Simulation summary

According to PBEsol, the (10-10) facet of Ga2 Ru1 Y6 in P-62m (13.4 Å film) has a surface energy of 1.13 J/m2.
At the WC level, the (11-20) facet of Al1 Co1 La2 O6 in R-3 (10.7 Å film) (remark: doubtful: it includes the strain energy of another functional's geometry) shows a surface energy of 1.45 J/m2.
At the PBEsol level, the (11-20) facet of La1 Pd2 Sb2 Zr1 in P-3m1 (9.1 Å film) shows a surface energy of 1.25 J/m2.
According to PET-OMAD-S (machine-learned potential), the (100) surface of CaCu2Al2 in P4/nmm (6.2 Å film) has a surface energy of 1.12 J/m2.
According to HSEsol, the (0 0 1) facet of O1 Zn1 in Pbca (8.4 Å film) (remark: doubtful: it includes the strain energy of another functional's geometry) has a surface energy of 1.20 J/m2.
According to r2SCAN+SOC, the (11-20) facet of Ir1 K1 Se2 in R-3m (11.6 Å film) (remark: doubtful: it includes the strain energy of another functional's geometry) has a surface energy of 0.80 J/m2.
According to PBEsol, the (1 0 0) facet of Ge1 Ni1 Zr4 in I422 (6.5 Å film) has a surface energy of 2.19 J/m2.
According to r2SCAN, the (0 1 0) facet of Sb1 Sc1 Te1 in Pnma (4.0 Å film) has a surface energy of 0.53 J/m2.